Simulation summary

formula & space group & case & theory & remark & result \\
\hline
a-InGaZnO (In:Ga:Zn = 2:1:3) & - & In atom (bonded to 6 O; 3.72 Å from the defect) at an O vacancy (charge +2; the missing O was bonded to 2 In and 2 Zn; nearest metals Zn at 1.8 Å, In at 2.6 Å, Zn at 2.6 Å, In at 2.7 Å and In at 3.4 Å) & LAK on r2SCAN geometries & such values missed their lab check, which had only other elements; a learned potential made the glass; includes a lasting rearrangement of the glass & ¹¹⁵In nuclear quadrupole coupling constant (C_Q) -248 MHz \\
substitutional Nb at a site 2.3 Å below the Ru(10$\bar{1}$1) surface & - & - & rev-vdW-DF2 & this method missed its lab check on pure metals & ΔE$_{sub}$ (Nb from Nb(s), Ru to Ru(s)) -0.87 eV; segregation energy E$_{seg}$ with respect to the same type of site at a depth of 4.4 Å (negative if this site is favoured) -0.28 eV \\
tetragonal SrTiO$_3$ & - & Zn substitutional on Ti (ZnTi), charge -1, spin 1/2, about C1 symmetry, nucleus: O with 1 Ti at 1.83 Å, 1 Zn at 2.06 Å and 3 Sr at 2.60 to 2.81 Å, 3.04 Å from the atom with the most spin & r2SCAN on HSE06 geometries & this charge is never the stable one; some of the distortion may be the host's own & nuclear quadrupole coupling constant of ¹⁷O -1.17 MHz; integrated spin magnetization in the atom's Voronoi volume 0.022 electrons \\
isolated slab with 6 metal-atom layers built from bulk P21/c Hf$_{0.5}$Zr$_{0.5}$O$_2$ in the ($\bar{1}$11) orientation & - & alternate Hf and Zr planes, no passivation, 2 In for Hf and 1 V_O per 44 Å² of cell area, dopants in the innermost layers & LDA on r2SCAN+rVV10 geometries & not checked against measurements & doping energy per In atom, bixbyite In$_2$O$_3$ source and m-HfO$_2$ sink 1.043 eV per In; absolute change in vacuum-level offset upon doping 0.13 eV \\
SiO$_2$(101) (α-cristobalite, 4.9 single silanols/nm²) & - & reaction O-Ta(NtBu)(NMe2)2* + NH3 → O-Ta(NtBu)(NH2)(NMe2)* + HNMe2 (co-reactant's ligand exchange; following O-H* + Ta(NtBu)(NMe2)3 → O-Ta(NtBu)(NMe2)2* + HNMe2; the grafted Ta is bonded to one O of the surface), slab area 1.63 nm² per cell & transition-state theory on HSE06-D3(BJ)//r2SCAN+rVV10 & r2SCAN+rVV10 missed its lab check on barriers; a lower path may exist & decadic logarithm of the unimolecular rate constant (s⁻¹) for reaction of the adsorbed complex at 300 °C 6.3; decadic logarithm of the unimolecular rate constant (s⁻¹) for reaction of the adsorbed complex at 400 °C 7.3 \\
a-InGaZnO (In:Ga:Zn = 1:3:6) & - & Zn atom (neighbours O at 1.93, 2.01 and 2.04 Å; H at 1.64 Å; nearest metal Zn at 2.92 Å; 1.64 Å from the defect) at an O vacancy holding two H (charge +2; as one H on metal and a hydroxyl; the missing O was bonded to 4 Zn; nearest metals Zn at 1.8 Å, Zn at 2.1 Å, Zn at 2.7 Å, Zn at 2.9 Å and Ga at 3.5 Å) & r2SCAN ΔSCF & not checked against measurements; a learned potential made the glass; without the cell's charged background, about 0.2 eV higher per unit of positive charge & core-electron binding energy shift ΔCEBE of Zn 2p from the Zn mean in the defect-free film 0.34 eV \\
non-crystalline In-Zn oxide of metal composition In:Zn = 2:1 & - & O atom (bonded to 4 In at 2.10 to 2.19 Å), undefected host, quenched structure no. 7 & HSE06 on r2SCAN geometries & such values missed their lab check; a learned potential made the glass & NQCC C_Q for ¹⁷O 1.74 MHz \\
CH3CC adsorbed on Co/Si-terminated CoSi2(110) & - & - & rev-vdW-DF2 & - & net QTAIM charge on the adsorbate -1.44 e; adsorption-induced work function change at a coverage of one adsorbate per 1.21 nm² -0.35 eV; highest unscaled harmonic adsorbate frequency ω$_{max}$ 3023 1/cm \\
the gas-phase protolysis Ta(OH)F4 + H2O → Ta(OH)2F3 + HF & - & - & transition-state theory with Eckart tunneling on CCSD(T)//ωB97X-D3(BJ) & the same calculation in ωB97M-V missed its lab check on rates; its basis overbinds saddles with such heavy atoms, so the barrier is probably too low & log10 k$_{HPL}$ at 100 °C (k in cm³/molecule/s) -15.4; log10 k$_{HPL}$ at 200 °C (k in cm³/molecule/s) -15.0; log10 k$_{HPL}$ at 300 °C (k in cm³/molecule/s) -14.7; log10 k$_{HPL}$ at 400 °C (k in cm³/molecule/s) -14.4 \\
GaAs & F$\bar{4}$3m, cubic & interstitial Be at the As core of the 90° Shockley partial, Burgers vector 1/6⟨112⟩, line along ⟨110⟩, glide plane (111), core structure: glide set, with the double-period reconstruction, one defect per 16.0 Å of line & HSE06 on r2SCAN geometries & the same calculation in r2SCAN missed its lab check in Si; includes the potential of a charged line, which depends on the cell & defect–dislocation binding energy at midgap E$_F$, q = -2 at the core and q = +2 in the bulk, positive for attraction 1.82 eV \\
GaN & - & Mn-vacancy pair (MnGa–VGa), charge -3, spin 2, about Cs symmetry, nucleus: Ga with 4 N at 1.87 to 1.97 Å, 3.14 Å from the atom with the most spin, mean of 2 alike & PBEsol on HSE06 geometries & may be spin-contaminated; the isotropic part lacks core polarization & A$_{iso}$(⁶⁹Ga) 44.4 MHz; b(⁶⁹Ga) (axial hf term, A∥ = a + 2b) 2.04 MHz \\
Ti$_5$Si$_3$ & P6$_3$/mcm, hexagonal & In substitutional on Si (InSi), Δμ$_i$ ≤ 0 and vacancy E$_f$ ≥ 0 as the only bounds on the rich limits, no limits from other compounds & RPBE on r2SCAN geometries & not checked against measurements & defect formation energy of dissolved In, Ti-rich chemical potentials, bulk In reference 0.35 eV; defect formation energy of dissolved In, Si-rich chemical potentials, bulk In reference 2.35 eV \\